Simulation summary

[DFT-r2SCAN] orthorhombic InCrS₃ in Cmc2₁, #36, two-dimensional structure, 1 layer: electron affinity = 4.97 eV
[DFT-r2SCAN] tetragonal BaSr₂Sc₂O₆(101) slab in I4/mmm, #139, 8.0 Å film: electron affinity = 1.32 eV
[r2SCAN+SOC] rhombohedral YLuO₃(0001) slab in R3̄, #148, 9.9 Å film: electron affinity = 0.82 eV
[DFT-HSE06] rhombohedral AgGaTe₂(112̄0) slab in R3m, #160, 6.7 Å film: electron affinity = 4.47 eV
[DFT-PBEsol] orthorhombic CsPbBr₃(100) slab in Cmcm, #63, 6.7 Å film: electron affinity = 2.81 eV
[DFT-PBEsol] Ba6PtS5 in C2/m, (010) surface, 13.4 Å film: electron affinity = 2.13 eV
[DFT-r2SCAN] CdHgZn3Te5 in R3m, (11-20) surface, 6.6 Å film: electron affinity = 3.66 eV
[DFT-r2SCAN] monoclinic Cd₃S₂Se(010) slab in Cc, #9, 3.6 Å film: electron affinity = 3.61 eV
[DFT (LDA)] orthorhombic ScBiO₃(100) slab in Pnma, #62, 8.8 Å film: electron affinity = 3.81 eV
[DFT-r2SCAN] CsNaPtAs2 in Cmcm, (100) surface, 13.6 Å film: electron affinity = 2.07 eV
[optB88-vdW] monoclinic AsSe₂ in C2/m, #12, two-dimensional structure, 3 layers: electron affinity = 4.30 eV
[DFT-r2SCAN] orthorhombic NaBF₄(100) slab, 6.8 Å film: electron affinity = 0.95 eV
[DFT-r2SCAN] trigonal SbSeCl in P3m1, #156, two-dimensional structure, 3 layers (remark: doubtful): electron affinity = 4.37 eV
[r2SCAN+D3(BJ)] monoclinic Hf₂VSnSe₈ in P2/m, #10, two-dimensional structure, 2 layers (remark: not the ground state): electron affinity = 5.80 eV
[N12-SX] Sr2GeN2 in Cmce, (110) surface, 9.7 Å film: electron affinity = 1.69 eV
[r2SCAN+D3(BJ)-ATM] monoclinic Ca₂AlBiO₆(010) slab in P2₁/c, #14, 11.1 Å film: electron affinity = 5.22 eV
[r2SCAN+rVV10] tetragonal LaVNiP₂(100) slab in I4̄m2, #119, 3.8 Å film: electron affinity = 3.68 eV
[DFT-PBEsol] Sb4STe5 in Cm, sheet, 1 layer (remark: doubtful): electron affinity = 4.29 eV
[WC] orthorhombic PbO₂(100) slab in Pnma, #62, 4.1 Å film: electron affinity = 6.94 eV
[DFT (LDA)] SrCaTe4 in P4/nbm, (100) surface, 13.7 Å film: electron affinity = 4.09 eV
[DFT-HSE06] tetragonal ordered Mg₀.₂Cd₀.₈S(100) slab in I4̄m2, #119, 4.1 Å film: electron affinity = 3.43 eV
[r2SCAN+D3(BJ)-ATM] CaCdPH in P63mc, (11-20) surface, 10.5 Å film: electron affinity = 2.79 eV
[DFT (LDA)] monoclinic Pt₃SeS₅ in Cm, #8, two-dimensional structure, 2 layers (remark: doubtful): electron affinity = 4.73 eV
[DFT-PBEsol] monoclinic ordered PbSe₀.₅Te₀.₅(110) slab in P2/m, #10, 3.8 Å film: electron affinity = 3.87 eV
[HISS] MgCdS2 in R3m, (11-20) surface, 6.1 Å film: electron affinity = 3.19 eV
[DFT-r2SCAN] KPdH in Cmcm, (100) surface, 13.6 Å film: electron affinity = 2.43 eV
[HISS] rhombohedral Cs₂K₂HgSb₂(112̄0) slab in R3̄m, #166, 12.2 Å film: electron affinity = 1.89 eV
[DFT-HSE06] monoclinic SrSbS₂I(010) slab in P2₁/m, #11, 15.7 Å film: electron affinity = 3.17 eV
[DFT-HSE06] tetragonal ordered Mg₀.₄Cd₀.₆Se₀.₄Te₀.₆(100) slab in I4̄m2, #119, 6.7 Å film: electron affinity = 3.60 eV
[TM] orthorhombic Ag₂GeSTe₂(010) slab in Cmc2₁, #36, 7.3 Å film: electron affinity = 4.39 eV
[HISS] ScGaO3 in C2/c, (001) surface, 7.9 Å film: electron affinity = 2.44 eV
[DFT-PBEsol] Gd₂O₃, film, in (112̄0) orientation,, about 7 Å thick: electron affinity = 1.72 eV